PBEsol predicts that Pb₄Hf₂ZrSnO₁₂ in Amm2 has a conduction-band effective mass of 0.32 m₀.
r2SCAN gives CoCuGe₂(100) in Pmn2₁ (8.7 Å slab) a surface energy σ of 1.46 J m-2.
PBEsol predicts that MnP-type PdGe(010) in Pnma (5.3 Å slab) has a density of electronic states g(E) within roughly 0.4 eV on either side of the Fermi level of 0.438 states/eV per atom.
RPBE+D3 predicts that a neutral In self-interstitial in InAl₃O₆ in R3 (40-atom cell, chemical potentials of the pure elements) (remark: doubtful: it includes the strain energy of another functional's geometry) has a defect formation energy of 10.18 eV.
SevenNet-0 (machine-learned potential) gives a neutral Hg monovacancy in MgHg₂ in I4/mmm (27-atom host supercell, Hg-rich regime) (remark: doubtful: it relaxed to a cell whose proportions differ from the given one's by over 8%) a defect formation energy of -0.05 eV.
PBEsol predicts that WAlN₂ in P3m1 has a θ_D from elastic constants of 506.3 K.
PET-OMAD-S+D3(BJ) (machine-learned potential) gives a 2D sheet of BiSbTe₃ in R3m (2 ML) an energy of cleavage of 0.77 J m-2.
PW91 gives NaLiPtH₄ in I4̄m2 a conduction-band effective mass of 0.53 m₀.
r2SCAN gives Zr10Al6O in P-31m a density of electronic states g(E) within roughly 0.4 eV on either side of the Fermi level of 0.804 states/eV per atom.
LDA gives a 2D sheet of SnGeSSe₃ in Pm (1-layer-thick film) (remark: doubtful) an E_vac − E_VBM of 5.95 eV.
PET-OMAD-S+D3(BJ) (machine-learned potential) predicts that Ga₂AlAs₃ in Cm has a ΔH_f of -0.29 eV per atom.
PBE+D3(BJ) predicts that a sheet of InGaSe2 in Cm (1 layer) (remark: doubtful) has an electron affinity of 4.24 eV.
MEAM (force field) gives Fe(110) in Fm3̄m (9.6 Å slab) a surface energy σ of 2.35 J m-2. In the lab, Fe (δ, Im-3m) shows a mean surface energy of 2.08 J/m² (solid at melting point).
PBE+D3(BJ) predicts that a sheet of tolbachite (CuCl2) in C2/m (2 layers) has an energy of cleavage of 0.22 J m-2.
PBE gives L12 FePd₃(111) (9.0 Å slab) a vacuum work function of 4.96 eV.
rev-vdW-DF2 predicts that GeO in P4/nmm has a volume per atom of 14.3 Å³/atom.
HSE06@PBE predicts that Sn₂GeSeTe₂(112̄0) in P3m1 (4.3 Å slab) has an electron affinity of 3.70 eV.
r2SCAN gives ScAl4InN6 in C2/m a volume per atom of 9.6 Å³/atom.
PBE predicts that the (001) surface of CrF2 in P21/c (9.4 Å film) has a largest single-site spin moment (m_max) of 3.863 Bohr magnetons.
r2SCAN+rVV10 gives N substituting for C in rhombohedral graphite (C) in R-3m (2% N) a lattice constant a of 2.454 Å, a unit-cell edge length c of 9.952 Å, a mean distance between the dopant and its 3 nearest neighbours of 1.406 Å and a relative change in mean atomic volume of -0.987 %.
WC predicts that a neutral interstitial Cu atom in sinoite (Si₂N₂O) (30-atom cell, chemical potentials of the pure elements) (remark: doubtful: it includes the strain energy of another functional's geometry) has a defect formation energy of 4.03 eV.
LDA predicts that the (110) surface of NbAs in I41md (7.3 Å film) has a vacuum work function of 4.31 eV.
PBEsol predicts that TaNb₄N₅ in Amm2 has a ΔH_f of -1.38 eV per atom.
LDA predicts that substitutional Nb on the Hf site in HfSnS₃Se in P3m1 (on 1 of 4 sublattice sites) (remark: doubtful) has a net spin magnetic moment per cell of 0.055 Bohr magnetons and a largest single-site spin moment (m_max) of 0.025 Bohr magnetons.
PBE+D3(BJ) gives a neutral Mg monovacancy in MgO (cell size N_atoms = 32) a net spin magnetic moment per cell of 2 Bohr magnetons and a largest single-site spin moment (m_max) of 0.216 Bohr magnetons.
PBE+D3(BJ) gives a sheet of Cu2WS2Se2 in Cmm2 (2 layers) an energy of cleavage of 0.42 J m-2.
revPBE gives FeRh₂Ni(112̄0) in P6̄m2 (7.8 Å slab) (remark: doubtful) a vacuum work function of 4.35 eV.
PBEsol predicts that Co₃PtPd₈Ni₄ in R3m (remark: doubtful: the cell and its end members may not have kept one structure) has an energy of mixing ΔE_mix (reference states: CoPd₂Ni and PtPd₂Ni, both in space group R3m) of 1.968 meV atom⁻¹.
LDA gives the (110) surface of In in Im-3m (10.5 Å film) a surface energy σ of 0.47 J m-2. As measured, In (I4/mmm) has a mean surface energy of 0.63 J/m² (generally measured just below the melting point).
PBE+D3(BJ) predicts that substitutional Cl on the Se site in 2H-WSe₂ (+4.5% (0001) epitaxial strain, dopant fraction 1/16) has a ΔE_sub of 1.06 eV.
HSE06 gives Ga₄AlP₅(112̄0) in R3m (7.7 Å slab) a calculated band gap of 1.92 eV.
PBE0@PBE gives Cd₂ZnS₂Se(112̄0) in P3m1 (8.3 Å slab) a calculated band gap of 3.25 eV.